Calculated properties

## Al2C [P-3m1], Cd substituting for Al, 1 in 18
r2SCAN results
ΔE$_{sub}$: 2.19 eV

## tetragonal SnO, $\mathrm{Ag_{Sn}}$, 1 in 16
r2SCAN+rVV10 results
ΔE$_{sub}$: 1.84 eV

## wurtz-kesterite ZnCu$_{2}$SiS$_{4}$, $\mathrm{Sb_{Si}}$, 1 in 4
PBEsol results
ΔE$_{sub}$: 2.49 eV

## L10 CuAu [P4/mmm], $\mathrm{Zn_{Cu}}$, 1 in 16
optB88-vdW results
remark: doubtful: it includes the strain energy of another functional's geometry
ΔE$_{sub}$: -0.33 eV

## trigonal V$_{10}$Si$_{6}$C [P$\bar{3}$1m], $\mathrm{Ta_{V}}$ (site 3 of 3), 1 in 20
PBEsol results
ΔE$_{sub}$: -0.15 eV

## monoclinic TiZr$_{2}$Pb$_{3}$O$_{9}$ [Cm], $\mathrm{Bi_{Pb}}$ (7-fold site), 1 in 9
AM05 results
remark: doubtful: it includes the strain energy of another functional's geometry
ΔE$_{sub}$: 1.64 eV

## MgCuSi [P31m], Sn substituting for Si (next to 6 Cu and 3 Mg), 1 in 9
r2SCAN results
ΔE$_{sub}$: 0.17 eV

## tetragonal NiLaSrO$_{4}$ [I4mm], $\mathrm{Sn_{Ni}}$, 1 in 5
HSE06 results
ΔE$_{sub}$: -2.25 eV

## trigonal Al$_{5}$GaAs$_{3}$Sb$_{3}$ [P3m1], $\mathrm{Se_{As}}$ (next to 3 Al and 1 Ga), 1 in 12
LDA results
remark: doubtful: it includes the strain energy of another functional's geometry
ΔE$_{sub}$: 0.08 eV

## tetragonal Zn$_{11}$Ca [I4$_{1}$/amd], $\mathrm{Ag_{Zn}}$ (site 1 of 3), 1 in 22
LDA results
remark: doubtful: it includes the strain energy of another functional's geometry
ΔE$_{sub}$: -0.27 eV

## monoclinic Ge$_{11}$Si$_{5}$ [Cm], $\mathrm{Sb_{Ge}}$ (site 8 of 11), 1 in 33
PBEsol results
ΔE$_{sub}$: 0.99 eV

## hexagonal Mo$_{5}$Ge$_{3}$C [P6$_{3}$/mcm], $\mathrm{Re_{Mo}}$ (8-fold site), 1 in 20
PET-MAD-S 1.6 (machine-learned potential) results
ΔE$_{sub}$: 0.64 eV

## tetragonal Y$_{2}$Sb [I4/mmm], $\mathrm{Bi_{Sb}}$, 1 in 10
PBEsol results
ΔE$_{sub}$: 0.59 eV

## hexagonal BiZr$_{2}$As [P6$_{3}$/mmc], $\mathrm{Pb_{Bi}}$, 1 in 8
r2SCAN+SOC results
ΔE$_{sub}$: 0.54 eV

## HfPdCuIn [F-43m], Mn substituting for Pd, 1 in 8
r2SCAN results
ΔE$_{sub}$: 1.76 eV

## In6NP2As3 [P1], Sn substituting for As (site 1 of 3), 1 in 12
r2SCAN results
remark: doubtful
ΔE$_{sub}$: 1.96 eV

## trigonal Ti$_{2}$ZrHf$_{2}$S$_{10}$ [P3m1], $\mathrm{Bi_{Ti}}$ (site 1 of 2), 1 in 6
PBEsol results
remark: doubtful: it includes the strain energy of another functional's geometry
ΔE$_{sub}$: 3.94 eV

## tetragonal SnGaMg$_{5}$ [P4/mmm], $\mathrm{Al_{Ga}}$, 1 in 8
r2SCAN+SOC results
ΔE$_{sub}$: 0.74 eV

## hexagonal GaYO$_{3}$ [P6$_{3}$cm], $\mathrm{Te_{Ga}}$, 1 in 6
PBEsol results
ΔE$_{sub}$: 4.06 eV

## tetragonal SnCuPdPt [I$\bar{4}$m2], $\mathrm{Ag_{Pt}}$, 1 in 8
r2SCAN results
ΔE$_{sub}$: 1.24 eV

## gamma-MoC [P-6m2], In substituting for Mo, 1 in 18
r2SCAN results
ΔE$_{sub}$: 5.18 eV

## BaCu3O4 [Cmmm], Se substituting for Cu (site 2 of 2), 1 in 12
r2SCAN+rVV10 results
ΔE$_{sub}$: 1.47 eV

## monoclinic CoRh$_{2}$LaB [P2/m], $\mathrm{Fe_{Co}}$, 1 in 6
optPBE-vdW results
remark: doubtful: it includes the strain energy of another functional's geometry
ΔE$_{sub}$: 0.38 eV

## tetragonal AlCo$_{4}$Fe$_{3}$ [P4/mmm], $\mathrm{Zn_{Co}}$, 1 in 16
PBEsol results
ΔE$_{sub}$: 0.73 eV